When RbHClF in Cm is calculated with DFT-r2SCAN, the net magnetic moment μ is 0.00 μ_B/atom.

We ran r²SCAN+rVV10 on IrLu2H2 in I4/mmm and found that its net magnetic moment μ is 0.00 μ_B/atom.

We ran r²SCAN+rVV10 on VLi2OF5 in Imm2 and found that its net magnetic moment μ is 0.00 μ_B/atom.

We ran DFT-PBEsol on lithium thioindate in Pmc2_1 and found that its net magnetic moment μ is 0.00 μ_B/atom.

We ran DFT-r2SCAN on IrRuSb2 in P2_1/c and found that its net magnetic moment μ is 0.00 μ_B/atom.

When Li4Sr3Ti2N6 in C2/m is calculated with DFT-r2SCAN, the net magnetic moment μ is 0.00 μ_B/atom.

We ran r²SCAN+rVV10 on Sr2Sb2O2Se3 in C2/c and found that its net magnetic moment μ is 0.00 μ_B/atom.

When Tl2Li2SiS4 in C222 is calculated with DFT-r2SCAN, the net magnetic moment μ is 0.00 μ_B/atom.